formula	space group	case	method	result
Hf3Be2C4	C2/c	-	r²SCAN	volume 11.0 Å³ per atom
Y7ZrW4N16	P-1	-	r²SCAN	bulk modulus 139 GPa
LuYPt6	Fm-3m	(110) surface	r²SCAN	work function 4.31 eV
ScBr3	R-3c	(0001) surface	r2SCAN+rVV10	ionization energy 7.19 eV
Au2S	Pn-3m	-	Boltzmann equation in the hybrid HSE06	ratio of the best direction's lattice thermal conductivity to the worst's at 300 K by the Boltzmann equation in HSE06 1.00; lattice thermal conductivity in its worst direction at 300 K by the Boltzmann equation in HSE06 4.75 W/(m K); mean width of the phonons, as a share of their frequency, in HSE06 at 300 K 1.2 %; mean lattice thermal conductivity at 300 K by the Boltzmann equation in HSE06 4.75 W/(m K)
Pt3In2Sb	Cmcm	-	r2SCAN, intrinsic part, bands filled at 300 K	spin Hall conductivity in r2SCAN 382 ħ/e S/cm; spin Hall conductivity in r2SCAN with the spin along its own flow 340 ħ/e S/cm
Li2TiS3	R-3	-	HSE	computed least direct gap 2.02 eV; density 2.70 g/cm³; energy above competing phases 6 meV/atom
HgH2PO4	P21/c	-	the Bethe-Salpeter equation (on r2SCAN's bands)	binding energy of the lowest singlet exciton by the Bethe-Salpeter equation 1.053 eV; height of the first bright exciton above the lowest singlet 0.000 meV; separation of the lowest singlet from the first that isn't dark 0.000 meV; total oscillator strength of the first bright exciton 0.20 per nm³; best-polarised oscillator strength of the first bright exciton 0.6 per nm³; height of the lowest singlet exciton above the lowest triplet 775.5 meV